First-principles data

r²SCAN gives AgSn<sub>4</sub>P<sub>6</sub>O<sub>24</sub> [P-1] a C<sub>45</sub> of -15.4 GPa, a C<sub>46</sub> of 6.3 GPa and a C<sub>56</sub> of 15.7 GPa.
r2SCAN+rVV10 predicts that AlSb2Se2Cl4 [P-1] has a C<sub>44</sub> of 10.1 GPa, a C<sub>55</sub> of 4.0 GPa, a C<sub>66</sub> of 5.2 GPa, a C<sub>14</sub> of -0.1 GPa, a C<sub>15</sub> of 0.7 GPa and a C<sub>16</sub> of -0.8 GPa.
r2SCAN+rVV10 predicts that C<sub>6</sub>H<sub>11</sub>ClNO<sub>2</sub>Rh [P-1] has a C<sub>44</sub> of 3.1 GPa, a C<sub>55</sub> of 1.4 GPa, a C<sub>66</sub> of 7.8 GPa, a C<sub>14</sub> of -0.4 GPa, a C<sub>15</sub> of -0.6 GPa and a C<sub>16</sub> of 2.1 GPa.
r2SCAN+U gives NiGdB<sub>5</sub>O<sub>10</sub> [P2<sub>1</sub>/c] a C<sub>46</sub> of 6.7 GPa.
r2SCAN+U gives KWO<sub>8</sub>P<sub>2</sub> [P2<sub>1</sub>/c] a C<sub>44</sub> of 17.0 GPa, a C<sub>55</sub> of 20.0 GPa, a C<sub>66</sub> of 37.8 GPa, a C<sub>15</sub> of -2.1 GPa, a C<sub>25</sub> of 0.6 GPa and a C<sub>35</sub> of -10.3 GPa.
r²SCAN gives Bi<sub>2</sub>Ti<sub>3</sub>Zr<sub>2</sub> [C2/m] a C<sub>44</sub> of 61.6 GPa, a C<sub>55</sub> of 48.4 GPa, a C<sub>66</sub> of 77.8 GPa, a C<sub>15</sub> of 14.0 GPa, a C<sub>25</sub> of 12.0 GPa and a C<sub>35</sub> of 0.3 GPa.
r²SCAN predicts that Al<sub>4</sub>Au<sub>3</sub>PtY<sub>2</sub> [P-4m2] has a C<sub>11</sub> of 170 GPa, a C<sub>12</sub> of 74.8 GPa, a C<sub>13</sub> of 101 GPa, a C<sub>33</sub> of 169 GPa, a C<sub>44</sub> of 46.1 GPa and a C<sub>66</sub> of 31.8 GPa.
r²SCAN predicts that NbCr2P [Cmcm] has a C<sub>44</sub> of 98.0 GPa, a C<sub>55</sub> of 126 GPa and a C<sub>66</sub> of 112 GPa.